Ti2NiPd5 (space group Cmcm, no. 63) was studied in r2SCAN meta-GGA, where its compression modulus equals 200 GPa.